Computed values

DFT (r2SCAN) predicts that N on O's site with added H near the interface of amorphous Al2O3 on amorphous InGa3Zn2O8 (2.5 Å into the amorphous InGa3Zn2O8 from interface 1) (remark: one site in one model; one charge is only metastable; the glass itself may hold the carrier; the passivant doesn't stay bonded at the defect; includes a wider rearrangement of the stack; the same calculation in HSE06 missed its lab check) has an ε(+1/0) − E_VBM, a-InGa3Zn2O8 of -0.02 eV.

hybrid DFT (HSE06) predicts that carbon on the oxygen site near the interface of a-HfO2 on a-InGa3Zn2O8 (6.8 angstroms inside the InGa3Zn2O8 (amorphous) from interface 2) (remark: one site in one model; one charge is only metastable; the glass itself may hold the carrier; this method missed its lab check) has an ε(0/-1) − E_VBM, a-InGa3Zn2O8 of 2.98 eV.